DFT results

Calculations on Sb diffusion via vacancies in titanium aluminum nitride (Ti2AlN) in P63/mmc (substitutional on the Al site, paired with V_Al) with r2SCAN yield a magnetic moment of Sb (at the transition state) of 0 μB, a relaxation volume (at the transition state) of 4.4 Å³, a shortest Sb-Al distance (at the transition state) of 2.82 Å and a shortest Sb-Ti distance (at the transition state) of 2.82 Å.